Calculated properties

r2SCAN predicts that NaCaBN<sub>2</sub> (space group Pnma) has a ρ of 2.33 g cm⁻³, a formation energy with respect to competing phases of -4 meV per atom and an atomization energy per atom of 4.88 eV atom⁻¹.
r2SCAN predicts that Sr<sub>6</sub>YAl(BO<sub>3</sub>)<sub>6</sub> (space group R-3) has an optical dielectric constant calculated with r2SCAN of 3.01.
HSE06 gives PbSc16Ge15O56 (space group R-3m) a calculated VBM–CBM gap of 4.76 eV.
r2SCAN predicts that La<sub>2</sub>Ir<sub>3</sub>Sn<sub>5</sub> (space group Ibam) has a bulk modulus K of 115 GPa.
r2SCAN predicts that Y<sub>2</sub>NiIn<sub>2</sub>Sn<sub>4</sub> (space group Cmmm) has a total magnetic moment per atom of 0.00 Bohr magnetons per atom.
r2SCAN+rVV10 predicts that Be<sub>2</sub>(BO<sub>3</sub>)(OH)·H<sub>2</sub>O (space group P1) has a V/N of 8.1 Å^3/atom.
r2SCAN predicts that a (111) slab of TaNbMo (space group Fmm2) has a surface energy per unit area of 2.92 J m-2.
r2SCAN predicts that YNi<sub>2</sub>Al<sub>3</sub> (space group Cmcm) has an enthalpy of formation of -0.64 eV atom⁻¹.
r2SCAN gives LaAu<sub>2</sub>Si<sub>2</sub> (space group I4/mmm) an enthalpy of formation of -0.69 eV atom⁻¹.
r2SCAN gives a (22-1) slab of Cs(NO<sub>3</sub>)<sub>2</sub> (space group C2/c) an E<sub>vac</sub> − E<sub>F</sub> of 6.76 eV.
r2SCAN gives bilayer Ruddlesden–Popper La<sub>3</sub>Ni<sub>2</sub>O<sub>7</sub> (space group Cmcm) a modulus of rigidity (G) of 68 GPa and a modulus of elasticity of 178 GPa.
r2SCAN predicts that an interstitial F atom (F<sub>i</sub>) in HfTiC<sub>2</sub> (space group R-3m) has a net spin moment change of the simulation cell after inserting one fluorine atom of 0.00 Bohr magnetons.
r2SCAN+rVV10 predicts that NaNb<sub>6</sub>Te<sub>6</sub>Se<sub>2</sub> (space group P-3) has a bulk modulus K of 77 GPa.
r2SCAN predicts that Zr<sub>3</sub>SnO<sub>8</sub> (space group P1) (no spin) has a V/N of 11.9 Å^3/atom.
r2SCAN+rVV10 gives TaWO<sub>5</sub> (space group C2/c) a total magnetic moment per atom of 0.00 Bohr magnetons per atom.
r2SCAN gives Sr<sub>4</sub>MoO<sub>6</sub> (space group R-3c) a total magnetic moment per atom of 0.00 Bohr magnetons per atom.